Calculated properties

RPBE//rev-vdW-DF2 gives *SiHCl → *SiCl + *H over Rh(111) (remark: the saddle is mainly another motion than the bond's breaking) an activation barrier from the adsorbed reactant of 0.03 eV.